First-principles data

| Compound | System | Functional | Remark | Result |
|---|---|---|---|---|
| SiO₂ on Si₀.₇₅Ge₀.₂₅(110) pseudomorphic to Si | Si dangling bond (backed by three Si, a centre of the Pb family) with added Cl near the interface, 0.8 Å into the Si0.75Ge0.25 from interface 2 | HISS | one site in one model; the site was built around H, so may be tight; a lower structure may be missing; not checked against measurements | passivation reaction energy relative to Cl₂ molecules, with the Fermi level at Si₀.₇₅Ge₀.₂₅ midgap (negative if exothermic) -1.79 eV; ΔE_pass for HCl → 1/2 H₂ passivation (exothermic < 0), EF at midgap of Si₀.₇₅Ge₀.₂₅ -0.77 eV |
| a Ge dangling bond (backed by three Ge) with added Cl near the interface of GeO2 on Ge(001) | 1.5 Å into the Ge from interface 2 | HISS | one site in one model; the site was built around H, so may be tight; a lower structure may be missing; not checked against measurements | energy of the passivation reaction with respect to free Cl₂ molecules, for a Fermi level at the center of the Ge bandgap (negative values exothermic) -1.30 eV; passivation reaction energy ΔEr (products minus reactants, HCl source, 1/2 H₂ by-product, EF at mid-gap of Ge) -0.28 eV |
| Ge dangling bond backed by Si_2Ge, with added Cl, in the interface region of SiO₂ on a strain-relaxed Si₀.₅Ge₀.₅(001) substrate | 1.4 Å into the Si0.5Ge0.5 from interface 1 | HISS | one site in one model; the site was built around H, so may be tight; a lower structure may be missing; not checked against measurements | passivation reaction energy relative to Cl₂ molecules, with the Fermi level at Si₀.₅Ge₀.₅ midgap (negative if exothermic) -1.65 eV; ΔE_pass for HCl → 1/2 H₂ passivation (exothermic < 0), EF at midgap of Si₀.₅Ge₀.₅ -0.63 eV |